According to r²SCAN, Cd substituting for Au in L10 CuAu (P4/mmm, No. 123) (1 out of 16) has a length of lattice vector a of 2.900 angstrom, a unit-cell parameter c of 3.468 angstrom, an average distance from the dopant site to its 12 nearest neighbors of 2.776 angstrom and a change in cell volume per atom of 0.409 %.
According to r²SCAN, a (1 1 0) slab of InRu2Ta (P4/mmm, No. 123) (4.5 Å thick film) has a surface energy per unit area of 2.09 J/m^2.
At the HSE06 level, HfO (P-62m, No. 189) shows an atomic volume of 12.4 Å3/atom.
According to HSE06, a (11-20) slab of In5Te2Se2S (R3m, No. 160) (8.3 Å thick film) has a density of states within about 0.2 eV of the Fermi energy of 0.203 states/eV per atom.